ScRh₆Ge₄ (P6̄m2) by r2SCAN => interband ε2 (0.5 eV) 49, interband ε2 (0.75 eV) 44, interband ε2 (1 eV) 36, interband ε2 (1.25 eV) 37, interband ε2 (1.5 eV) 27, interband ε2 (2 eV) 21
Ba₂HfTaS₆ (R3̄m) by r2SCAN => interband ε2 (0.5 eV) 14, interband ε2 (0.75 eV) 10, interband ε2 (1 eV) 6.4, interband ε2 (1.25 eV) 3.0, interband ε2 (1.5 eV) 2.5, interband ε2 (2 eV) 3.2
Ru₆ZnP₄ (P6̄m2) by r2SCAN => interband ε2 (0.5 eV) 49, interband ε2 (0.75 eV) 42, interband ε2 (1 eV) 35, interband ε2 (1.25 eV) 34, interband ε2 (1.5 eV) 29, interband ε2 (2 eV) 26
SrPt₂Al₉ (I4₁/amd) by r2SCAN => interband ε2 (3 eV) 17, interband ε2 (5 eV) 5.9
Pd₅PtCu₂ (Pbam) by r2SCAN => interband ε2 (3 eV) 9.9, interband ε2 (5 eV) 4.8
IrIn₆Ge₂ (P6̄2m) by r2SCAN => interband ε2 (0.5 eV) 77, interband ε2 (0.75 eV) 65, interband ε2 (1 eV) 50, interband ε2 (1.25 eV) 54, interband ε2 (1.5 eV) 50, interband ε2 (2 eV) 37
Au₂ZnSn (Pmmn) by r2SCAN => interband ε2 (0.5 eV) 70, interband ε2 (0.75 eV) 39, interband ε2 (1 eV) 39, interband ε2 (1.25 eV) 27, interband ε2 (1.5 eV) 18, interband ε2 (2 eV) 20
Zr₂Pd₅Pt₅ (C2/m) by r2SCAN => interband ε2 (0.5 eV) 73, interband ε2 (0.75 eV) 51, interband ε2 (1 eV) 45, interband ε2 (1.25 eV) 39, interband ε2 (1.5 eV) 34, interband ε2 (2 eV) 28
CaAu2GaAl (I-4m2) by r2SCAN => interband ε2 (0.5 eV) 63, interband ε2 (0.75 eV) 26, interband ε2 (1 eV) 22, interband ε2 (1.25 eV) 26, interband ε2 (1.5 eV) 21, interband ε2 (2 eV) 13
VRuAg₂ (P4/nmm) by r2SCAN => interband ε2 (0.5 eV) 79, interband ε2 (0.75 eV) 62, interband ε2 (1 eV) 46, interband ε2 (1.25 eV) 52, interband ε2 (1.5 eV) 31, interband ε2 (2 eV) 24
Y₆CuS₄ (Cmcm) by r2SCAN => interband ε2 (0.5 eV) 58, interband ε2 (0.75 eV) 31, interband ε2 (1 eV) 25, interband ε2 (1.25 eV) 23, interband ε2 (1.5 eV) 20, interband ε2 (2 eV) 7.6
TiPt₃Al (C2/c) by r2SCAN => interband ε2 (0.5 eV) 53, interband ε2 (0.75 eV) 37, interband ε2 (1 eV) 31, interband ε2 (1.25 eV) 28, interband ε2 (1.5 eV) 24, interband ε2 (2 eV) 25